First-principles data

monoclinic ZrRhSi in P2₁/m by DFT-r2SCAN → average Bader charge of Zr 1.62 e, average Bader charge of Rh -1.11 e, average Bader charge of Si -0.51 e
tetragonal Sr₄MgZn₃ in P4/mmm by DFT-r2SCAN → E_f -0.11 eV/atom
cubic RbNa₃Pa₄S₁₂ in Im3̄ by r2SCAN+rVV10 → density of states effective mass for electrons 16 m_e, effective conduction band density of states (300 K) 1.7e+21 cm⁻³, energy distance from the lowest conduction band to the next 0.00 eV, mh 3.5 m_e, density-of-states mass md* for holes 12 m_e, effective density of states in the valence band at 300 K 1.1e+21 cm⁻³
orthorhombic Na₂Sb(SO₄)F₃ in Cmce by DFT-HSE06 → computed smallest direct band-gap energy Eg,dir 6.09 eV, computed band gap including spin-orbit coupling 5.94 eV, computed lowest direct energy gap with spin–orbit effects 6.03 eV